trigonal CrGdO6Te (P-31c, no. 163) / r2SCAN+U / density: 6.35 g/cm³
cubic Fe3RhTi4 (Im-3m, no. 229) / r2SCAN / volume: 13.7 Å³ per atom
Pt2RhO4 (P42/mmc) / r2SCAN / calculated band gap: 0.00 eV
cubic F6FeLiRb2 (Fm-3m, no. 225), bands: r2scan / constrained RPA (on r2SCAN's bands without spin) / repulsion U in the frontier d bands by constrained RPA: 6.5 eV / Hund's coupling J in the frontier d bands by constrained RPA: 0.53 eV / ratio U/W of the frontier d bands by constrained RPA: 2.51 / ratio of the cost of moving an electron between two ions to its orbitals' spread by hopping: 33.11
CsCl-type AlSc, (210) slab / r2SCAN / work function: 3.62 eV
hexagonal CGe3Lu5 (P63/mcm, no. 193) / r2SCAN / energy of formation: -0.84 eV per atom
tetragonal Co2Ge2N8U5 (I4/mmm, no. 139) / PBE / volume: 13.5 Å³ per atom
rhombohedral Nd2O6 (R-3c, no. 167) / r2SCAN / energy of formation: -2.20 eV per atom
tetragonal BeNiPd3 (P4mm, no. 99) / r2SCAN (remark: the magnetic order is undecided) / largest atomic moment: 1.01 μB / magnetisation: 0.00 T / size of the spin polarisation at Fermi level: 0.0 % / lead of parallel spins over the best other order: -0.4 meV per magnetic atom
monoclinic Br2Cl2K2Pd (C2, no. 5) / r2SCAN+rVV10 / net moment: 0.00 μB per atom
Cs2HfSe3 (Cmcm) / r2SCAN / net moment: 0.00 μB per atom
defect chalcopyrite Al2HgTe4 / r2SCAN / volume: 32.9 Å³ per atom